The N_C-C_Si associate in 3C-SiC (F-43m, cubic) (3C, charge state 0, point group C3v) was studied in HSE06 at r2SCAN's lattice, where its ⟨d(C–C)⟩ over 3 C neighbors of the defect C equals 1.568 Å and its mean N–Si distance (defect N to 3 Si neighbours) equals 1.774 Å.